Computed values

crystal & case & theory & remark & vertical charge transition level (charge +2 to +1) above the valence-band maximum of 4H-SiC [eV] & lattice relaxation energy following the vertical +2 → +1 transition [eV] & vertical charge transition level (charge +1 to +2) above the valence-band maximum of 4H-SiC [eV] & lattice relaxation energy following the vertical +1 → +2 transition [eV] & mass-weighted structural difference between the equilibrium geometries in charge states +2 and +1 [amu^½ Å] \\
\hline
near-interface V_C at SiO2/4H-SiC(1-100) & in 4H-SiC, 1.2 Å from interface 2, site coordinated by 4 Si & HSE06 & one site in one model; a metastable level; not converged with the cell's size; this method missed its lab check; includes rebonding & 2.43 & 1.04 & -0.11 & 1.50 & 8.7 \\